Relaxed structures from a DFT study of interstitial Ti at the perfect screw dislocation in Si (Fd-3m)

They can include metastable forms and reference structures, such as a clean host or a free molecule. Learned potentials proposed many of the starting structures, and made any amorphous part.

The defect in the dipole's cell (Si576Ti, charge +1, net moment 1 μB), relaxed in r2SCAN:
577
Lattice="20.3435 -18.8596 1.9249 19.8426 18.8596 -1.9245 0 0 15.3992" pbc="T T T"
Si 28.883 9.839 -0.938
Si 13.286 8.958 -0.693
Si 26.652 9.088 -0.717
Si 13.28 6.603 -0.627
Si 15.506 9.762 -0.555
Si 24.412 13.014 -0.569
Si 17.765 5.87 -0.46
Si 24.433 5.931 -0.517
Si 19.975 9.037 -0.491
Si 22.194 9.846 -0.529
Si 15.509 12.119 -0.53
Si 22.19 12.204 -0.483
Si 17.725 12.927 -0.451
Si 19.982 6.681 -0.444
Si 17.793 3.518 -0.317
Si 17.705 15.282 -0.326
Si 19.915 16.102 -0.299
Si 19.853 18.454 -0.057
Si 15.738 0.363 -0.027
Si 39.063 0.382 -0.003
Si 13.573 -0.451 0.05
Si 5.596 0.444 0.078
Si 34.48 3.463 0.346
Si 24.646 -3.506 0.397
Si 13.507 -2.808 0.362
Si 28.804 0.558 0.352
Si 5.485 2.787 0.355
Si 26.87 -2.697 0.544
Si 32.225 2.667 0.549
Si 11.32 -3.695 0.647
Si 7.717 3.508 0.606
Si 11.307 -6.013 0.725
Si 7.709 5.882 0.702
Si 29.144 -6.679 0.838
Si 9.925 6.648 1.049
Si 29.969 6.791 0.962
Si 9.926 9.011 0.968
Si 29.997 9.125 0.979
Si 9.051 -6.665 1.053
Si 31.364 -5.921 1.179
Si 27.734 6.044 1.215
Si 12.163 9.751 1.187
Si 31.363 -3.547 1.29
Si 12.205 2.677 1.35
Si 14.411 5.84 1.345
Si 25.541 9.86 1.255
Si 25.544 12.224 1.308
Si 6.764 -2.658 1.379
Si 27.641 3.723 1.398
Si 16.635 6.636 1.439
Si 23.32 6.711 1.419
Si 16.631 8.99 1.383
Si 23.316 9.068 1.381
Si 18.848 9.801 1.432
Si 14.379 12.917 1.371
Si 4.546 -3.483 1.499
Si 33.583 -2.782 1.483
Si 14.427 3.483 1.494
Si 21.103 5.903 1.489
Si 18.843 12.157 1.468
Si 21.059 12.966 1.463
Si 10.288 -0.545 1.603
Si 18.917 2.733 1.642
Si 25.494 2.793 1.583
Si 21.127 3.547 1.625
Si 21.033 15.32 1.597
Si 33.463 -0.42 1.77
Si 23.34 -0.387 1.921
Si 2.198 0.416 1.9
Si 12.408 0.355 1.885
Si 18.994 0.384 1.907
Si 25.508 0.429 1.852
Si 35.7 0.367 1.881
Si 16.786 -0.431 1.956
Si 6.678 -0.334 2.024
Si 19.155 -16.126 2.173
Si 21.366 -15.308 2.197
Si 21.278 -3.544 2.21
Si 16.836 -2.782 2.187
Si 35.624 2.709 2.235
Si 21.344 -12.953 2.33
Si 19.088 -6.703 2.339
Si 21.307 -5.898 2.349
Si 14.623 -3.582 2.293
Si 23.489 -2.729 2.258
Si 4.359 3.574 2.281
Si 16.876 -12.225 2.372
Si 23.563 -12.15 2.406
Si 16.871 -9.863 2.426
Si 23.563 -9.793 2.439
Si 19.095 -9.06 2.381
Si 14.636 -5.934 2.424
Si 14.648 -13.029 2.473
Si 25.789 -6.632 2.513
Si 10.155 -2.767 2.515
Si 12.412 -9.067 2.641
Si 25.784 -8.987 2.576
Si 12.418 -6.722 2.64
Si 28.041 -3.502 2.584
Si 31.116 3.513 2.589
Si 28.027 -5.87 2.7
Si 8.814 2.869 2.653
Si 31.141 5.878 2.741
Si 8.712 0.564 2.93
Si 28.801 0.563 2.862
Si 7.932 -5.853 3.047
Si 11.059 5.846 3.042
Si 28.872 9.883 2.952
Si 32.513 -6.759 3.102
Si 7.946 -3.486 3.158
Si 30.247 -2.776 3.221
Si 28.891 2.869 3.153
Si 11.062 3.481 3.182
Si 13.285 6.628 3.229
Si 26.64 6.746 3.198
Si 13.28 8.989 3.161
Si 26.65 9.102 3.171
Si 15.507 9.77 3.285
Si 22.191 9.839 3.32
Si 15.504 12.125 3.302
Si 24.408 13.004 3.271
Si 34.709 -3.579 3.411
Si 17.759 5.863 3.388
Si 24.425 5.941 3.351
Si 19.977 6.674 3.403
Si 19.972 9.03 3.356
Si 22.188 12.196 3.364
Si 17.72 12.936 3.396
Si 36.926 -2.785 3.532
Si 3.398 -2.717 3.48
Si 15.567 2.696 3.476
Si 17.783 3.508 3.53
Si 24.417 3.586 3.502
Si 17.699 15.293 3.52
Si 22.221 2.765 3.585
Si 19.91 16.106 3.551
Si 26.763 -0.347 3.732
Si 3.245 -0.377 3.813
Si 36.874 -0.431 3.759
Si 15.611 0.355 3.832
Si 22.294 0.414 3.836
Si 32.489 0.38 3.827
Si 39.081 0.385 3.817
Si 19.838 18.456 3.81
Si 13.385 -0.456 3.933
Si 20.105 -0.406 3.861
Si 5.409 0.439 3.894
Si 22.493 -16.094 4.095
Si 18.011 -15.344 4.12
Si 17.953 -3.57 4.128
Si 20.164 -2.757 4.106
Si 30.392 -0.558 4.144
Si 24.635 -3.493 4.244
Si 13.493 -2.799 4.212
Si 5.473 2.796 4.205
Si 34.512 3.491 4.24
Si 18.002 -12.989 4.275
Si 24.685 -12.932 4.332
Si 20.224 -12.182 4.264
Si 20.218 -9.824 4.308
Si 22.441 -9.02 4.349
Si 15.756 -6.724 4.336
Si 22.437 -6.662 4.299
Si 17.975 -5.925 4.258
Si 13.533 -12.235 4.446
Si 15.757 -9.081 4.368
Si 24.66 -5.855 4.394
Si 26.856 -2.674 4.363
Si 32.287 2.696 4.398
Si 26.908 -12.153 4.504
Si 13.537 -9.881 4.511
Si 26.909 -9.799 4.517
Si 11.26 -3.514 4.464
Si 7.658 3.684 4.492
Si 11.265 -5.886 4.567
Si 7.668 6.002 4.567
Si 29.148 -6.692 4.689
Si 30.01 6.673 4.731
Si 29.139 -9.05 4.762
Si 9.929 9.018 4.818
Si 30.015 9.036 4.791
Si 9.042 -6.625 4.93
Si 9.921 6.661 4.893
Si 31.401 -6.031 5.009
Si 31.418 -3.711 5.081
Si 27.796 5.902 5.063
Si 12.159 9.765 5.062
Si 25.522 9.887 5.112
Si 6.773 -2.691 5.202
Si 12.216 2.648 5.228
Si 27.795 3.529 5.182
Si 14.411 5.827 5.193
Si 16.629 8.992 5.228
Si 23.307 9.073 5.237
Si 25.527 12.24 5.168
Si 14.393 12.884 5.222
Si 4.552 -3.499 5.338
Si 33.601 -2.813 5.347
Si 14.436 3.466 5.348
Si 21.093 5.906 5.342
Si 16.633 6.635 5.288
Si 23.307 6.716 5.278
Si 18.85 9.802 5.279
Si 18.845 12.159 5.312
Si 21.064 12.971 5.31
Si 25.57 2.788 5.408
Si 21.042 15.327 5.44
Si 8.693 0.533 5.45
Si 18.901 2.733 5.494
Si 21.106 3.552 5.484
Si 33.67 -0.45 5.645
Si 6.573 -0.368 5.73
Si 18.973 0.382 5.735
Si 25.682 0.442 5.673
Si 35.835 0.361 5.745
Si 16.782 -0.436 5.76
Si 23.46 -0.377 5.768
Si 2.2 0.415 5.794
Si 12.305 0.325 5.879
Si 19.152 -16.125 6.008
Si 21.368 -15.315 6.036
Si 16.827 -2.786 6.028
Si 14.616 -3.592 6.138
Si 21.289 -3.533 6.064
Si 23.505 -2.719 6.115
Si 35.675 2.7 6.089
Si 4.355 3.574 6.133
Si 21.35 -12.96 6.177
Si 16.881 -12.211 6.226
Si 19.099 -9.051 6.234
Si 19.093 -6.695 6.193
Si 21.313 -5.889 6.201
Si 14.659 -13.012 6.331
Si 23.569 -12.157 6.255
Si 16.877 -9.854 6.278
Si 23.563 -9.802 6.287
Si 14.633 -5.946 6.265
Si 25.79 -9.021 6.419
Si 12.408 -6.725 6.44
Si 25.785 -6.659 6.355
Si 28.011 -3.511 6.402
Si 8.822 2.754 6.359
Si 31.124 3.487 6.447
Si 12.406 -9.082 6.456
Si 28.01 -5.877 6.541
Si 10.164 -2.876 6.511
Si 31.137 5.856 6.586
Si 30.374 -0.588 6.656
Si 10.269 -0.571 6.784
Si 28.889 9.822 6.771
Si 7.911 -5.84 6.918
Si 30.259 -2.896 6.92
Si 11.041 5.842 6.884
Si 32.508 -6.741 6.992
Si 7.914 -3.479 7.045
Si 11.03 3.475 7.005
Si 26.649 6.735 6.987
Si 13.286 8.956 7.003
Si 26.654 9.083 6.986
Si 28.92 2.767 7.109
Si 13.279 6.602 7.072
Si 15.508 9.757 7.138
Si 24.407 13.018 7.134
Si 34.732 -3.631 7.247
Si 17.763 5.873 7.242
Si 24.437 5.93 7.187
Si 19.971 9.039 7.21
Si 22.19 9.849 7.175
Si 15.513 12.11 7.156
Si 22.186 12.207 7.218
Si 17.726 12.925 7.246
Si 3.415 -2.717 7.321
Si 15.58 2.703 7.337
Si 24.449 3.575 7.326
Si 19.98 6.683 7.259
Si 36.93 -2.793 7.39
Si 22.239 2.765 7.418
Si 17.789 3.52 7.388
Si 17.709 15.28 7.368
Si 19.917 16.101 7.398
Si 32.415 0.312 7.528
Si 36.893 -0.442 7.649
Si 22.29 0.412 7.644
Si 19.859 18.452 7.639
Si 3.373 -0.374 7.671
Si 20.084 -0.405 7.69
Si 26.668 -0.374 7.711
Si 15.739 0.362 7.674
Si 39.077 0.383 7.688
Si 13.573 -0.452 7.751
Si 5.597 0.444 7.776
Si 22.487 -16.091 7.949
Si 18.041 -15.34 7.972
Si 17.944 -3.566 7.975
Si 20.156 -2.755 7.952
Si 28.789 0.533 7.971
Si 18.012 -12.986 8.122
Si 20.23 -12.18 8.11
Si 22.437 -6.666 8.148
Si 17.967 -5.922 8.108
Si 24.644 -3.51 8.095
Si 13.506 -2.81 8.062
Si 5.482 2.787 8.052
Si 34.529 3.465 8.076
Si 24.686 -12.932 8.192
Si 20.222 -9.825 8.156
Si 15.752 -9.081 8.219
Si 22.443 -9.022 8.197
Si 15.747 -6.724 8.187
Si 24.66 -5.868 8.239
Si 26.865 -2.7 8.23
Si 32.315 2.636 8.207
Si 13.524 -12.227 8.297
Si 11.32 -3.697 8.348
Si 7.715 3.507 8.305
Si 26.902 -12.134 8.402
Si 13.524 -9.862 8.358
Si 26.906 -9.785 8.394
Si 11.307 -6.016 8.426
Si 7.708 5.88 8.401
Si 29.144 -6.684 8.531
Si 29.142 -9.046 8.613
Si 30.023 6.663 8.589
Si 30.025 9.028 8.644
Si 9.924 6.646 8.748
Si 9.924 9.008 8.666
Si 9.055 -6.677 8.759
Si 31.36 -5.925 8.871
Si 27.768 6.008 8.895
Si 12.162 9.745 8.885
Si 31.365 -3.553 8.951
Si 27.757 3.689 8.984
Si 14.409 5.841 9.046
Si 25.542 9.859 8.953
Si 25.543 12.223 9.008
Si 6.759 -2.652 9.083
Si 12.203 2.677 9.05
Si 16.632 6.64 9.14
Si 23.323 6.711 9.12
Si 16.627 8.995 9.085
Si 23.316 9.068 9.082
Si 18.846 9.803 9.133
Si 14.392 12.877 9.07
Si 4.543 -3.479 9.201
Si 33.615 -2.875 9.166
Si 14.424 3.484 9.195
Si 21.105 5.903 9.191
Si 18.84 12.158 9.169
Si 21.055 12.968 9.165
Si 10.287 -0.545 9.304
Si 18.919 2.734 9.346
Si 25.574 2.793 9.253
Si 21.131 3.547 9.33
Si 21.03 15.321 9.299
Si 33.546 -0.556 9.4
Si 25.508 0.433 9.55
Si 23.342 -0.384 9.625
Si 35.73 0.346 9.573
Si 2.202 0.416 9.598
Si 12.407 0.355 9.585
Si 18.993 0.384 9.61
Si 16.786 -0.432 9.658
Si 6.674 -0.331 9.727
Si 19.167 -16.126 9.862
Si 21.373 -15.306 9.891
Si 21.28 -3.543 9.909
Si 16.835 -2.785 9.888
Si 35.677 2.694 9.937
Si 21.345 -12.952 10.03
Si 19.088 -6.702 10.039
Si 21.307 -5.897 10.048
Si 14.622 -3.588 9.992
Si 23.49 -2.727 9.955
Si 4.359 3.574 9.98
Si 16.881 -12.222 10.073
Si 23.563 -12.15 10.105
Si 16.875 -9.863 10.125
Si 23.563 -9.793 10.138
Si 19.096 -9.059 10.081
Si 14.633 -5.943 10.123
Si 14.659 -13.03 10.166
Si 25.789 -6.634 10.21
Si 10.154 -2.767 10.214
Si 12.414 -9.087 10.332
Si 25.784 -8.989 10.275
Si 12.418 -6.738 10.337
Si 28.036 -3.508 10.269
Si 31.203 3.439 10.279
Si 28.028 -5.877 10.395
Si 8.811 2.869 10.353
Si 31.171 5.819 10.434
Si 28.81 0.557 10.488
Si 8.71 0.565 10.631
Si 28.886 9.853 10.607
Si 7.931 -5.852 10.742
Si 11.058 5.846 10.742
Si 32.514 -6.766 10.794
Si 28.948 2.858 10.805
Si 7.944 -3.486 10.857
Si 30.25 -2.808 10.897
Si 11.06 3.481 10.883
Si 13.283 6.628 10.93
Si 26.662 6.73 10.872
Si 13.279 8.989 10.862
Si 26.661 9.088 10.857
Si 24.442 5.935 11.044
Si 15.506 9.769 10.995
Si 22.19 9.84 11.019
Si 15.503 12.123 11.018
Si 24.407 13.004 10.97
Si 34.734 -3.637 11.1
Si 17.758 5.865 11.089
Si 19.976 6.676 11.103
Si 19.971 9.031 11.057
Si 22.187 12.197 11.064
Si 17.719 12.933 11.101
Si 36.933 -2.8 11.232
Si 3.394 -2.715 11.182
Si 15.565 2.696 11.176
Si 17.781 3.51 11.23
Si 24.464 3.58 11.175
Si 17.698 15.289 11.226
Si 22.252 2.767 11.277
Si 19.907 16.105 11.256
Si 26.785 -0.346 11.417
Si 32.597 0.256 11.405
Si 3.242 -0.376 11.516
Si 36.893 -0.445 11.453
Si 15.609 0.355 11.531
Si 22.301 0.416 11.538
Si 39.094 0.378 11.518
Si 19.835 18.455 11.519
Si 13.383 -0.457 11.632
Si 20.109 -0.404 11.563
Si 5.406 0.441 11.597
Si 30.438 -0.566 11.731
Si 22.492 -16.095 11.794
Si 18.044 -15.351 11.82
Si 17.955 -3.57 11.827
Si 20.167 -2.756 11.806
Si 24.636 -3.493 11.94
Si 13.493 -2.8 11.91
Si 5.47 2.797 11.907
Si 34.535 3.451 11.917
Si 18.004 -12.994 11.976
Si 24.684 -12.933 12.032
Si 20.224 -12.182 11.966
Si 20.219 -9.825 12.007
Si 22.442 -9.021 12.049
Si 15.757 -6.726 12.035
Si 22.437 -6.662 11.997
Si 17.975 -5.925 11.958
Si 26.857 -2.674 12.049
Si 32.385 2.507 12.029
Si 13.542 -12.242 12.141
Si 15.759 -9.083 12.067
Si 24.661 -5.856 12.091
Si 26.907 -12.155 12.204
Si 13.54 -9.887 12.208
Si 26.908 -9.801 12.216
Si 11.26 -3.518 12.16
Si 7.656 3.685 12.193
Si 11.266 -5.891 12.259
Si 7.668 6.002 12.267
Si 29.146 -6.697 12.386
Si 30.011 6.697 12.392
Si 29.138 -9.055 12.462
Si 9.929 9.019 12.519
Si 30.013 9.056 12.471
Si 9.048 -6.647 12.608
Si 9.921 6.662 12.594
Si 31.402 -6.048 12.705
Si 31.425 -3.729 12.76
Si 27.826 3.543 12.838
Si 27.808 5.916 12.755
Si 12.159 9.766 12.764
Si 25.528 9.88 12.8
Si 6.772 -2.689 12.9
Si 12.214 2.648 12.927
Si 14.41 5.827 12.893
Si 16.629 8.993 12.935
Si 23.312 9.07 12.931
Si 25.53 12.234 12.861
Si 14.388 12.895 12.942
Si 4.551 -3.499 13.038
Si 33.624 -2.882 13.031
Si 14.434 3.466 13.047
Si 21.097 5.906 13.038
Si 16.633 6.635 12.99
Si 23.313 6.713 12.967
Si 18.85 9.801 12.981
Si 18.845 12.158 13.016
Si 21.064 12.971 13.011
Si 25.596 2.785 13.101
Si 21.041 15.327 13.143
Si 8.692 0.533 13.151
Si 18.909 2.733 13.187
Si 21.118 3.551 13.171
Si 33.71 -0.544 13.282
Si 6.571 -0.367 13.43
Si 35.845 0.339 13.435
Si 18.974 0.383 13.433
Si 25.709 0.44 13.365
Si 16.783 -0.434 13.459
Si 23.476 -0.373 13.466
Si 2.197 0.415 13.5
Si 12.303 0.324 13.578
Si 19.163 -16.132 13.714
Si 21.374 -15.318 13.742
Si 16.829 -2.783 13.727
Si 14.617 -3.589 13.836
Si 21.293 -3.532 13.763
Si 23.511 -2.717 13.814
Si 35.67 2.682 13.783
Si 4.355 3.574 13.837
Si 21.349 -12.962 13.878
Si 16.873 -12.223 13.928
Si 19.098 -9.055 13.933
Si 19.094 -6.696 13.892
Si 21.315 -5.889 13.9
Ti 30.664 1.673 13.864
Si 14.649 -13.039 14.024
Si 23.569 -12.159 13.956
Si 16.875 -9.86 13.977
Si 23.561 -9.803 13.988
Si 14.635 -5.942 13.962
Si 12.409 -9.074 14.148
Si 25.789 -9.024 14.119
Si 12.41 -6.719 14.136
Si 25.779 -6.663 14.055
Si 27.98 -3.523 14.098
Si 8.822 2.755 14.059
Si 28.006 -5.889 14.241
Si 10.165 -2.878 14.207
Si 30.324 -0.717 14.362
Si 30.986 3.905 14.412
Si 31.119 6.176 14.359
Si 10.268 -0.573 14.482
Si 7.915 -5.849 14.6
Si 30.247 -3 14.628
Si 11.042 5.842 14.584
Si 32.507 -6.74 14.697
Si 7.916 -3.486 14.735
Si 11.03 3.476 14.704
Si 26.643 6.738 14.681
Si 28.74 2.875 14.93
Si 34.719 -3.613 14.979
Si 3.415 -2.718 15.022
Si 15.582 2.703 15.034
Si 24.45 3.576 15.013
Si 36.924 -2.794 15.097
Si 32.465 0.286 15.138
Si 22.238 2.765 15.109
Si 22.295 0.413 15.339
Si 3.373 -0.375 15.374
Si 20.088 -0.403 15.387
Si 26.691 -0.366 15.412
Si 36.875 -0.444 15.36
Si 22.486 -16.092 15.656
Si 18.037 -15.35 15.678
Si 17.948 -3.56 15.673
Si 20.16 -2.752 15.65
Si 18.007 -12.995 15.823
Si 20.226 -12.184 15.811
Si 22.437 -6.666 15.848
Si 17.973 -5.914 15.806
Si 24.687 -12.931 15.893
Si 20.22 -9.828 15.855
Si 15.766 -9.06 15.918
Si 22.442 -9.023 15.897
Si 15.754 -6.708 15.886
Si 24.662 -5.866 15.941
Si 13.566 -12.175 16
Si 26.903 -12.133 16.103
Si 13.537 -9.819 16.058
Si 26.906 -9.783 16.095
Si 29.143 -9.043 16.315
